DFT results

compound; space group; case; method; E_f [eV]
W6IrCo; Pm-3; neutral Co_Ir defect, 32-atom cell, chemical potentials of the pure elements; r²SCAN+rVV10; 0.6